{"formula": "Sr4Ta2O9", "sg": "#165", "experimental value": "Sr4Ta2O9 (cubic): band gap = 4.81 eV (powder)", "xc": "HSE06 hybrid DFT", "computed bandgap [eV]": 5.79}
{"formula": "BiSbSe2S", "sg": "#12", "xc": "r2SCAN+D4", "remark": "with spin-orbit coupling", "E_hull (compound itself excluded from the hull) [meV per atom]": 39}
{"formula": "geikielite (magnesium titanium trioxide)", "sg": "#148", "xc": "r2SCAN+U", "shear modulus G [GPa]": 96, "E-modulus [GPa]": 244}
{"formula": "Y8AgIn7O24", "sg": "#2", "xc": "r2SCANh", "E_form [eV/atom]": -2.70}
{"formula": "Ba3GeTe5", "sg": "I4/mcm", "xc": "r2SCAN+rVV10", "shear modulus G [GPa]": 17, "E-modulus [GPa]": 42}
{"formula": "anhydrous magnesium sulfate (MgSO4)", "sg": "#82", "case": "(100) facet", "xc": "r2SCAN meta-GGA", "IP [eV]": 8.57}
{"formula": "Cs3Ca2F7", "sg": "#123", "xc": "r2SCAN+rVV10", "net magnetization [Bohr magnetons per atom]": 0.00}
{"formula": "β-krypton(II) fluoride", "sg": "#136", "xc": "r2SCAN+rVV10, averaged at 300 K", "average hole effective mass [m_e]": 2.21}
{"formula": "ScTi5N6", "sg": "#12", "xc": "r2SCAN meta-GGA", "atomic volume [Å³/atom]": 9.7}
{"formula": "KNa(HNO3)4(NO3)2", "sg": "#1", "xc": "r2SCAN+D3", "bulk modulus [GPa]": 15}
{"formula": "ZrIrAl", "sg": "#193", "case": "(10-10) facet", "xc": "r2SCAN meta-GGA", "remark": "on (10−10), with the saddle 1.04 eV below the gas", "r2SCAN N2(g) dissociative chemisorption barrier [eV]": 0.00}
{"formula": "N-wollastonite (YSiO2N)", "sg": "C2/c", "xc": "r2SCAN+U ΔSCF, scaled to measurement", "predicted lowest Ce³⁺ 4f → 5d excitation energy [eV]": 3.38}
{"formula": "CaCoB2", "sg": "Pnma", "xc": "r2SCAN meta-GGA", "atomic volume [Å³/atom]": 11.5}
{"formula": "HfNb3C3", "sg": "#214", "xc": "r2SCAN meta-GGA", "crystal density [g/cc]": 9.00, "E_hull (compound itself excluded from the hull) [meV per atom]": 32, "atomization energy per atom [eV/atom]": 7.67, "DOS at EF [per eV per atom]": 0.41}
{"formula": "KBiS2", "sg": "Fd-3m", "xc": "r2SCAN+rVV10", "E_form [eV/atom]": -0.93}
{"formula": "Cu2SiO3", "sg": "P2221", "xc": "r2SCAN meta-GGA", "net magnetization [Bohr magnetons per atom]": 0.00}
{"formula": "Sr7Sn23Sb2O32", "sg": "#1", "xc": "HSE06 hybrid DFT", "computed bandgap [eV]": 1.40}
{"formula": "La2RuIr3", "sg": "P-3m1", "xc": "r2SCAN+rVV10", "shear modulus G [GPa]": 48, "E-modulus [GPa]": 132}
{"formula": "Ti6Sn2H", "sg": "I4/mmm", "case": "face: (1 0 0)", "xc": "a learned potential, on slabs that it relaxed and DFT didn't", "average surface energy of the equilibrium crystal shape from slabs relaxed with a machine-learned potential rather than DFT [J m-2]": 1.73, "fractional contribution of the dominant facet family to the Wulff surface area, using MLFF-relaxed rather than DFT-relaxed slabs [%]": 72, "flatness of the equilibrium crystal shape from slabs relaxed with a machine-learning potential rather than DFT": 1.02, "elongation of the equilibrium crystal shape from slabs relaxed with a machine-learned potential rather than DFT": 1, "sphericity of the equilibrium crystal shape from slabs relaxed with a machine-learning potential rather than DFT": 0.92, "Wulff area fraction of {100} from slabs relaxed with a machine-learned potential and not with DFT [%]": 1}
{"formula": "MnRuTe4", "sg": "#10", "xc": "r2SCAN meta-GGA", "weighted surface energy of the Wulff shape [J m-2]": 0.50, "percentage of total facet area from the dominant form in the equilibrium morphology [%]": 34, "particle flatness (Wulff model)": 1.16, "elongation of the equilibrium crystal shape": 1.1, "sphericity (Wulff construction)": 0.92, "E_form (5 nm NP) [eV/atom]": -0.226}
{"formula": "CaRe8Ru47", "sg": "P-6m2", "xc": "r2SCAN meta-GGA", "atomic volume [Å³/atom]": 13.8}
{"formula": "HfW7N12", "sg": "#162", "xc": "r2SCAN meta-GGA", "atomic volume [Å³/atom]": 11.2}
{"formula": "TaWN2", "sg": "#187", "case": "(10-10) facet", "xc": "r2SCAN meta-GGA", "surface formation energy [J m-2]": 1.87}
{"formula": "Cs2Rb6K6Si4Te3F24", "sg": "#166", "case": "(0001) facet", "xc": "r2SCAN meta-GGA", "VBM depth below vacuum (semi-local functional) [eV]": 2.62, "electron affinity Eea calculated with a semilocal XC functional [eV]": 0.06}
{"formula": "LiTa3O8", "sg": "#14", "xc": "r2SCAN meta-GGA", "net magnetization [Bohr magnetons per atom]": 0.00}
{"formula": "HoNiGe3", "sg": "#65", "xc": "r2SCAN meta-GGA", "crystal density [g/cc]": 8.32, "E_hull (compound itself excluded from the hull) [meV per atom]": -14, "DOS at EF [per eV per atom]": 0.25}
{"formula": "Fe2GaV3O12", "sg": "#2", "xc": "r2SCAN+U", "atomic volume [Å³/atom]": 12.9}
{"formula": "CuGaSi2P4", "sg": "I-42m", "case": "(103) surface", "xc": "r2SCAN+rVV10", "surface formation energy [J m-2]": 1.21}
{"formula": "perovskite samarium scandium oxide", "case": "(100) facet", "xc": "r2SCAN meta-GGA", "surface formation energy [J m-2]": 1.52}
{"formula": "LiSrCu7Mn3Ge4Se16", "sg": "#1", "xc": "r2SCAN meta-GGA", "shear modulus G [GPa]": 18, "E-modulus [GPa]": 49}
{"formula": "MgHgZn2Se4", "sg": "#121", "xc": "r2SCAN+rVV10", "lowest E_f (antisite pair) [eV]": -0.05}
{"formula": "Hf5Os8Ga5", "sg": "#65", "xc": "r2SCAN meta-GGA", "remark": "with spin-orbit coupling", "E_hull (compound itself excluded from the hull) [meV per atom]": 37}